Computed values

r2SCAN + SOC predicts that monoclinic strontium cerium thorium arsenide (Sr3CeTh2As6) (space group C2/m, monoclinic) has a valence split off energy of 0.16 eV, a valence spin splitting of 0.00 meV, a valence spin splitting coefficient α of 0.00 eV Å, a conduction spin splitting of 0.00 meV and a conduction spin splitting coefficient α of 0.00 eV Å. r2SCAN + SOC gives tetragonal Ag2HgI4 (silver mercury iodide) (space group I-4, tetragonal) a valence split off energy of 0.72 eV, a valence spin splitting of 0.00 meV, a valence spin splitting coefficient α of 0.07 eV Å, a conduction spin splitting of 0.00 meV and a conduction spin splitting coefficient α of 0.14 eV Å. r2SCAN + SOC gives monoclinic yttrium scandium nitride (Y5ScN6) (space group C2/m, monoclinic) a valence split off energy of 0.052 eV, a valence spin splitting of 0.00 meV, a valence spin splitting coefficient α of 0.00 eV Å, a conduction spin splitting of 0.00 meV and a conduction spin splitting coefficient α of 0.00 eV Å. r2SCAN + SOC predicts that rhombohedral sodium platinum indium oxide (Na3PtIn3O8) (space group R-3m, rhombohedral) has a valence split off energy of 0.35 eV, a valence spin splitting of 0.00 meV, a valence spin splitting coefficient α of 0.00 eV Å, a conduction spin splitting of 0.00 meV and a conduction spin splitting coefficient α of 0.00 eV Å. r2SCAN + SOC predicts that tetragonal ZnSnP2 (zinc tin phosphide) (space group P-4m2, tetragonal) has a valence split off energy of 0.080 eV, a valence spin splitting of 0.00 meV, a conduction spin splitting of 0.00 meV and a conduction spin splitting coefficient α of 0.11 eV Å. r2SCAN + SOC gives tetragonal sodium lithium chloride (NaLi2Cl3) (space group I4/mmm, tetragonal) a valence split off energy of 0.13 eV, a valence spin splitting of 0.00 meV, a valence spin splitting coefficient α of 0.00 eV Å, a conduction spin splitting of 0.00 meV and a conduction spin splitting coefficient α of 0.00 eV Å. r2SCAN + SOC gives Mg3NF3 (space group Pm-3m) a valence split off energy of 0.012 eV, a valence spin splitting of 0.00 meV, a valence spin splitting coefficient α of 0.00 eV Å, a conduction spin splitting of 0.00 meV and a conduction spin splitting coefficient α of 0.00 eV Å. r2SCAN + SOC predicts that tetragonal thorium aluminum carbide (ThAl4C4) (space group I4/m, tetragonal) has a valence split off energy of 0.17 eV, a valence spin splitting of 0.00 meV, a valence spin splitting coefficient α of 0.00 eV Å, a conduction spin splitting of 0.00 meV and a conduction spin splitting coefficient α of 0.00 eV Å. r2SCAN + SOC gives cubic lithium iron hydride (Li4FeH6) (space group Im-3m, cubic) a valence split off energy of 0.077 eV, a valence spin splitting of 0.00 meV, a valence spin splitting coefficient α of 0.00 eV Å, a conduction spin splitting of 0.00 meV and a conduction spin splitting coefficient α of 0.00 eV Å. r2SCAN + SOC predicts that monoclinic sodium yttrium scandium selenide (Na3Y2ScSe6) (space group C2/m, monoclinic) has a valence split off energy of 0.41 eV, a valence spin splitting of 0.00 meV, a valence spin splitting coefficient α of 0.00 eV Å, a conduction spin splitting of 0.00 meV and a conduction spin splitting coefficient α of 0.00 eV Å. r2SCAN + SOC gives tetragonal indium aluminum phosphide (InAlP2) (space group I-42d, tetragonal) a valence split off energy of 0.078 eV, a valence spin splitting of 0.00 meV, a conduction spin splitting of 1 meV and a conduction spin splitting coefficient α of 0.11 eV Å. r2SCAN + SOC predicts that BaSnF6 (space group Fm-3m) has a valence split off energy of 0.032 eV, a valence spin splitting of 0.00 meV, a valence spin splitting coefficient α of 0.00 eV Å, a conduction spin splitting of 0.00 meV and a conduction spin splitting coefficient α of 0.00 eV Å.